First-principles data

Q: What does rev-vdW-DF2 give for MoCp(CO)(NO) adsorbed on Mo(111)?
A: The shortest bond from adsorbate Mo to surface Mo is 2.64 Å, the shortest bond from adsorbate C to surface Mo is 2.21 Å, the shortest bond from adsorbate O to surface Mo is 2.03 Å, the shortest bond from adsorbate N to surface Mo is 2.11 Å, the longest Mo-C bond length within the adsorbate is 2.38 Å and the longest C-C bond length within the adsorbate is 1.44 Å.

Task: estimate the rev-vdW-DF2 result for the Mo(HCl)(NH)Cl3 adsorbate on the mixed molybdenum/nitrogen termination of beta-Mo2N(001).
Answer: shortest bond from adsorbate Mo to surface Mo 2.83 Å, shortest bond from adsorbate Cl to surface Mo 2.46 Å, shortest bond from adsorbate N to surface Mo 2.01 Å, longest Mo-Cl bond length within the adsorbate 2.73 Å, Cl-H bond length within the adsorbate 1.30 Å and Mo-N bond length within the adsorbate 1.88 Å